AuAg2 [C2/m, no. 12]
functional: r2SCAN
nearest neighbours (Ag–Ag): 2.88 Å
nearest neighbours (Au–Au): 2.88 Å

ordered Rb0.5Na0.5HgI3 [R3, no. 146]
functional: r²SCAN+rVV10
nearest neighbours (Hg–I): 2.73 Å
nearest neighbours (Na–I): 3.18 Å
nearest neighbours (Rb–I): 3.53 Å

NaCuPuTe3 [Cmcm]
functional: r²SCAN+rVV10
nearest neighbours (Cu–Te): 2.59 Å
nearest neighbours (Pu–Te): 3.04 Å
nearest neighbours (Na–Te): 3.29 Å

Tl2GeTe3 [Pnma, no. 62]
functional: r²SCAN+rVV10
nearest neighbours (Ge–Te): 2.59 Å
nearest neighbours (Tl–Te): 3.25 Å

Rb3PbNp2O9 [P-3m1]
functional: r2SCAN
nearest neighbours (Np–O): 2.01 Å
nearest neighbours (Pb–O): 2.32 Å
nearest neighbours (Rb–O): 3.03 Å

BaTi3(BO3)4 [C2]
functional: r²SCAN+U
nearest neighbours (B–O): 1.33 Å
nearest neighbours (Ti–O): 1.87 Å
nearest neighbours (Ba–O): 2.58 Å

Ca3LaIn4 [R-3m]
functional: r2SCAN
nearest neighbours (Ca–In): 3.31 Å
nearest neighbours (La–In): 3.36 Å

Y5Ge2O12 [C2/m]
functional: r2SCAN
nearest neighbours (Ge–O): 1.86 Å
nearest neighbours (Y–O): 2.27 Å